Calculated properties

1. tetragonal HfSn3O8 (space group #121): HSE (remark: doubtful: the cell and its end members may not have kept one structure) excess enthalpy over a mechanical mixture of P42/nmc HfO2 and P42/nmc SnO2 -9.426 meV/atom